Simulation summary

amorphous 1:3:6 indium-gallium-zinc oxide, Zn atom (bonded to 5 O; 2.38 Å from the defect) at an O vacancy holding two H (charge +2; as one H on metal and a hydroxyl; the missing O was bonded to 1 In, 1 Ga and 2 Zn; nearest metals Ga at 1.9 Å, Zn at 2.0 Å, Zn at 2.2 Å, In at 3.1 Å and Ga at 3.5 Å) by LAK on r2SCAN geometries (remark: such values missed their lab check; a learned potential made the glass) → C_Q (e²qQ/h) of ⁶⁷Zn -18.7 MHz
amorphous InGaZnO4 of low density (5.24 g/cm³), Zn atom (bonded to 4 O; 3.07 Å from the defect) at interstitial H (charge -1; as H on metal; nearest metals Zn at 1.6 Å, Zn at 1.7 Å, Ga at 2.7 Å, Zn at 3.1 Å and In at 3.1 Å) by HSE06 on r2SCAN geometries (remark: such values missed their lab check; a learned potential made the glass; usually not the lowest form at this charge) → C_Q (e²qQ/h) of ⁶⁷Zn 6.7 MHz
amorphous oxide of In and Zn in the atomic ratio 1:3, Zn atom (neighbours O at 1.95, 1.97 and 2.03 Å; H at 1.64 Å; nearest metal Zn at 2.82 Å; 1.64 Å from the defect) at an O vacancy holding one H (charge -1; as H on metal; the missing O was bonded to 2 In and 2 Zn; nearest metals Zn at 1.8 Å, In at 2.0 Å, In at 2.3 Å, Zn at 2.4 Å and Zn at 3.3 Å) by r2SCAN meta-GGA (remark: such values missed their lab check; a learned potential made the glass; it may ionize in a larger cell; metals trap two of the electrons, and in HSE06 such forms are almost never as stable as charge +1) → C_Q (e²qQ/h) of ⁶⁷Zn 18.0 MHz, quadrupole asymmetry parameter η 0.64
amorphous oxide of Ga and Zn in the atomic ratio 1:5, Zn atom (bonded to 4 O at 1.89 to 2.06 Å), sample 1, generated by quenching, no defect introduced by LAK on r2SCAN geometries (remark: such values missed their lab check; a learned potential made the glass) → C_Q (e²qQ/h) of ⁶⁷Zn -27.3 MHz
amorphous 1:1:2 indium-gallium-zinc oxide, Zn atom (bonded to 4 O at 1.93 to 2.03 Å), sample 2, generated by quenching, no defect introduced by LAK on r2SCAN geometries (remark: such values missed their lab check; a learned potential made the glass) → C_Q (e²qQ/h) of ⁶⁷Zn 18.5 MHz
amorphous 3:1:2 indium-gallium-zinc oxide, Zn atom (bonded to 5 O at 1.95 to 2.22 Å), sample 6, generated by quenching, no defect introduced by r2SCAN with semicore states (remark: such values missed their lab check; a learned potential made the glass) → C_Q (e²qQ/h) of ⁶⁷Zn -16.8 MHz
amorphous 5:1:6 indium-gallium-zinc oxide, Zn atom (bonded to 4 O; to 5 O without the defect; 3.97 Å from the defect) at an O vacancy holding one H (charge +1; as H on metal; the missing O was bonded to 1 In, 1 Ga and 2 Zn; nearest metals Zn at 1.9 Å, In at 2.0 Å, Ga at 2.9 Å, Zn at 3.5 Å and Zn at 3.6 Å) by LAK on r2SCAN geometries (remark: such values missed their lab check; a learned potential made the glass; includes a lasting rearrangement of the glass) → C_Q (e²qQ/h) of ⁶⁷Zn 26.5 MHz
amorphous oxide of In and Zn in the atomic ratio 1:5, Zn atom (bonded to 4 O at 1.96 to 2.01 Å), sample 2, generated by quenching, no defect introduced by LAK on r2SCAN geometries (remark: such values missed their lab check; a learned potential made the glass; the sign means little, as η is near 1) → C_Q (e²qQ/h) of ⁶⁷Zn 15.3 MHz
amorphous 2:1:1 indium-gallium-zinc oxide, Zn atom (bonded to 4 O; 3.72 Å from the defect) at an O vacancy (charge 0; the missing O was bonded to 1 In, 1 Ga and 2 Zn; nearest metals In at 1.5 Å, Ga at 1.8 Å, Zn at 1.8 Å, Zn at 2.8 Å and Ga at 3.7 Å) by LAK on r2SCAN geometries (remark: such values missed their lab check; a learned potential made the glass) → C_Q (e²qQ/h) of ⁶⁷Zn 31.1 MHz
amorphous oxide of Ga and Zn in the atomic ratio 1:2, Zn atom (bonded to 4 O; 3.96 Å from the defect) at an O vacancy holding one H (charge -1; as H on metal; the missing O was bonded to 2 Ga and 1 Zn; nearest metals Ga at 1.6 Å, Ga at 1.7 Å, Zn at 2.1 Å, Zn at 2.6 Å and Zn at 3.5 Å) by LAK on r2SCAN geometries (remark: such values missed their lab check; a learned potential made the glass; metals trap two of the electrons, and in HSE06 such forms are almost never as stable as charge +1) → C_Q (e²qQ/h) of ⁶⁷Zn 33.6 MHz
amorphous In-Ga-Zn oxide (In:Ga:Zn = 1:1:4), Zn atom (bonded to 4 O and 1 H; to 4 O without the defect; 1.87 Å from the defect) at interstitial H (charge -1; as H on metal; nearest metals Zn at 1.6 Å, Zn at 1.9 Å, Zn at 2.6 Å, Zn at 2.8 Å and Zn at 2.9 Å) by r2SCAN meta-GGA (remark: such values missed their lab check; a learned potential made the glass; usually not the lowest form at this charge; includes a lasting rearrangement of the glass) → C_Q (e²qQ/h) of ⁶⁷Zn 18.2 MHz, quadrupole asymmetry parameter η 0.70